Simulation summary

We ran r2SCAN meta-GGA on hexagonal Ba$_7$H$_{12}$F$_2$ (space group P$\bar{6}$) and found that its E$_f$ is -1.09 eV per atom.
We ran r²SCANh on monoclinic Li$_2$Ni$_{23}$O$_{24}$ (space group P2/m) and found that its E$_f$ is -1.48 eV per atom.
When Rh2Ge3Te2Se (space group P-1) is calculated with r²SCAN+rVV10, the E$_f$ is -0.35 eV per atom.
We ran r2SCAN meta-GGA on NaSr2GdSn12O16 (space group Pm) and found that its E$_f$ is -1.77 eV per atom.
We ran DFT (PBEsol) on IrB (space group Cmcm) and found that its E$_f$ is -0.21 eV per atom.
When monoclinic RhZr$_2$Te$_6$ (space group C2/m) is calculated with r2SCAN meta-GGA, the E$_f$ is -0.81 eV per atom.
We ran r2SCAN meta-GGA on trigonal Zr$_5$Ta$_4$C$_5$N$_4$ (space group P$\bar{3}$m1) (spin polarization neglected) and found that its E$_f$ is -1.21 eV per atom.
When tetragonal ScRh$_4$Si$_2$ (space group P4$_2$/mnm) is calculated with DFT (PBEsol), the E$_f$ is -0.85 eV per atom.
When tetragonal K$_7$CuTa$_8$O$_{24}$ (space group P4mm) is calculated with r2SCAN meta-GGA, the E$_f$ is -2.82 eV per atom.
When CaBi2Ta2O9 (space group Cmc21) is calculated with r2SCAN meta-GGA, the E$_f$ is -2.61 eV per atom.
We ran r²SCAN+rVV10 on rhombohedral Ba$_4$Bi$_2$S$_7$ (space group R$\bar{3}$m) and found that its E$_f$ is -1.61 eV per atom.
When tetragonal In$_2$BiSb (space group I$\bar{4}$2d) is calculated with r²SCAN+rVV10, the E$_f$ is -0.12 eV per atom.
When trigonal SrZr$_4$Al$_2$C$_3$ (space group P$\bar{3}$m1) is calculated with r2SCAN meta-GGA, the E$_f$ is -0.61 eV per atom.
When monoclinic Na$_5$SiP$_3$ (space group P2$_1$/c) is calculated with r2SCAN meta-GGA, the E$_f$ is -0.55 eV per atom.
When orthorhombic Rh$_2$TaVO$_8$ (space group Imm2) is calculated with r²SCAN+rVV10, the E$_f$ is -2.05 eV per atom.
When Rb3TlCu2Nb2O2Te6 (space group P-1) is calculated with r2SCAN meta-GGA, the E$_f$ is -1.06 eV per atom.
When La12YSn2VO24 (space group R-3) is calculated with r2SCAN meta-GGA, the E$_f$ is -3.32 eV per atom.
When inverse spinel MgIn$_2$O$_4$ (space group Imma) is calculated with r2SCAN meta-GGA, the E$_f$ is -2.14 eV per atom.
We ran r2SCAN meta-GGA on monoclinic NiAu$_{31}$Tl$_{15}$PbSb$_4$P$_{28}$ (space group Pm) and found that its E$_f$ is -0.17 eV per atom.
We ran r2SCAN meta-GGA on Na7Li (space group Fm-3m) and found that its E$_f$ is 0.02 eV per atom.
We ran r2SCAN meta-GGA on monoclinic Na$_2$B$_5$C$_2$N$_3$ (space group C2/c) and found that its E$_f$ is -0.80 eV per atom.
When hexagonal CeCo3B2 (space group P6/mmm) is calculated with r2SCAN meta-GGA, the E$_f$ is -0.39 eV per atom.
We ran r²SCAN+rVV10 on Zr2TiC2 (space group P-3m1) and found that its E$_f$ is -0.80 eV per atom.
When triclinic Ti$_4$Sb$_2$Se$_3$S$_8$ (space group P$\bar{1}$) is calculated with r²SCAN+rVV10, the E$_f$ is -1.11 eV per atom.
We ran r2SCAN meta-GGA on monoclinic Li$_2$BeSiSe$_4$ (space group Pc) and found that its E$_f$ is -1.00 eV per atom.
When rhombohedral Bi$_6$IrO$_{12}$ (space group R$\bar{3}$) is calculated with r2SCAN meta-GGA, the E$_f$ is -1.18 eV per atom.
When monoclinic LiBeAl$_3$Si$_{33}$C$_{36}$ (space group Cm) is calculated with r2SCAN meta-GGA, the E$_f$ is -0.24 eV per atom.
When tetragonal Mn$_2$FeAlC (space group P4/mmm) is calculated with r2SCAN meta-GGA, the E$_f$ is -0.14 eV per atom.
When rhombohedral ScGeSe$_3$ (space group R$\bar{3}$) is calculated with r²SCAN+rVV10, the E$_f$ is -1.11 eV per atom.
We ran HSE06 hybrid DFT on ThHf2O6 (space group C2/m) and found that its E$_f$ is -3.72 eV per atom.
We ran r2SCAN meta-GGA on hexagonal HfZr$_2$N$_2$S (space group P6$_3$/mmc) and found that its E$_f$ is -1.84 eV per atom.
When orthorhombic Ba$_3$Pt$_7$Au$_8$ (space group Cmmm) is calculated with r2SCAN meta-GGA, the E$_f$ is -0.56 eV per atom.